RPBE ΔSCF on r²SCAN+rVV10 geometries gives a Mo atom (bonded to 5 Cl, and to 2 Si and 2 Ti of the surface) of intact adsorbed MoCl5 on clean C54 TiSi₂(001) surface (surface concentration Γ = 0.64 nm⁻²) (remark: not checked against measurements; the thin slab distorts; the surface is metastable, as it has a lower form; at best metastable, as a reacted form is lower; about the mean of a spin-split line; less sure for a transition metal in a compound) a Mo 3d5/2 core-level shift vs. Mo bonded to 6 C in gaseous molybdenum hexacarbonyl (adsorbate-free surface work function added) of -2.95 eV.